{"formula": "Ga2SnF8", "sg": "P-3m1", "xc": "r2SCAN", "splitting of the top two valence bands [eV]": 2.24}
{"formula": "LaCuSnS3", "sg": "P21/m", "xc": "r2SCAN", "splitting of the top two valence bands [eV]": 0.13}
{"formula": "Mg2NF", "sg": "I41/amd", "xc": "r2SCAN", "splitting of the top two valence bands [eV]": 0.50}
{"formula": "TlInGeF6", "sg": "P3m1", "xc": "r2SCAN", "splitting of the top two valence bands [eV]": 1.26}
{"formula": "Ac2NI2Cl", "sg": "Ibam", "xc": "r2SCAN+rVV10", "splitting of the top two valence bands [eV]": 0.00}
{"formula": "Sn2GeTe3", "sg": "P-3m1", "xc": "r2SCAN+rVV10", "splitting of the top two valence bands [eV]": 1.06}
{"formula": "CsNaReH9", "sg": "Pnma", "xc": "r2SCAN", "splitting of the top two valence bands [eV]": 0.00}
{"formula": "RbKHfO3", "sg": "C2/c", "xc": "r2SCAN", "splitting of the top two valence bands [eV]": 0.03}
{"formula": "Fr2Te", "sg": "Fm-3m", "xc": "r2SCAN+rVV10", "splitting of the top two valence bands [eV]": 0.00}
{"formula": "NaAg3TiS4", "sg": "P-43m", "xc": "r2SCAN", "splitting of the top two valence bands [eV]": 0.00}
{"formula": "MgBeSe2", "sg": "I-42d", "xc": "r2SCAN", "splitting of the top two valence bands [eV]": 0.00}
{"formula": "Ba3MoO6", "sg": "R-3", "xc": "r2SCAN", "splitting of the top two valence bands [eV]": 0.00}
{"formula": "K2AuBi", "sg": "Cmcm", "xc": "r2SCAN+rVV10", "splitting of the top two valence bands [eV]": 0.45}
{"formula": "BiHgInS4", "sg": "Imma", "xc": "r2SCAN+rVV10", "splitting of the top two valence bands [eV]": 0.01}
{"formula": "NaSr2ReO6", "sg": "P21/c", "xc": "r2SCAN", "splitting of the top two valence bands [eV]": 0.00}
{"formula": "LiPb2BiSe4", "sg": "P2/m", "xc": "r2SCAN+rVV10", "splitting of the top two valence bands [eV]": 0.76}
{"formula": "ordered SrSe0.75S0.25", "sg": "P4/mmm", "xc": "r2SCAN+rVV10", "splitting of the top two valence bands [eV]": 0.00}
{"formula": "C12H15NO5S", "sg": "P21", "xc": "r2SCAN+rVV10", "splitting of the top two valence bands [eV]": 0.11}
{"formula": "LiPrHf2N4", "sg": "Cmcm", "xc": "r2SCAN", "splitting of the top two valence bands [eV]": 0.00}
{"formula": "Fr2InGaCl6", "sg": "Fm-3m", "xc": "r2SCAN+rVV10", "splitting of the top two valence bands [eV]": 1.76}
{"formula": "Sr8Bi5Cl", "sg": "I-4", "xc": "r2SCAN+rVV10", "splitting of the top two valence bands [eV]": 0.00}
{"formula": "SrCa2BN3", "sg": "P4/mmm", "xc": "r2SCAN", "splitting of the top two valence bands [eV]": 0.00}
{"formula": "CO2", "sg": "R-3c", "xc": "r2SCAN+rVV10", "splitting of the top two valence bands [eV]": 0.00}
{"formula": "C18H18Br2O10", "sg": "P-1", "xc": "r2SCAN+rVV10", "splitting of the top two valence bands [eV]": 0.00}
{"formula": "AgCuCdGeSe4", "sg": "I-4", "xc": "r2SCAN+rVV10", "splitting of the top two valence bands [eV]": 0.00}
{"formula": "C8H16O4", "sg": "I4", "xc": "r2SCAN+rVV10", "splitting of the top two valence bands [eV]": 0.07}
{"formula": "Li4BeH6", "sg": "Cc", "xc": "r2SCAN", "splitting of the top two valence bands [eV]": 0.00}
{"formula": "MgSb2Te4", "sg": "C2/m", "xc": "r2SCAN+rVV10", "splitting of the top two valence bands [eV]": 0.49}
{"formula": "CuInHfSeS2", "sg": "Cmcm", "xc": "r2SCAN", "splitting of the top two valence bands [eV]": 0.07}
{"formula": "K2(OH)Cl", "sg": "P21/m", "xc": "r2SCAN", "splitting of the top two valence bands [eV]": 0.00}
{"formula": "RaSr3Br8", "sg": "I4/mmm", "xc": "r2SCAN+rVV10", "splitting of the top two valence bands [eV]": 0.00}
{"formula": "Sr3Al2TiO8", "sg": "P-3m1", "xc": "r2SCAN", "splitting of the top two valence bands [eV]": 0.29}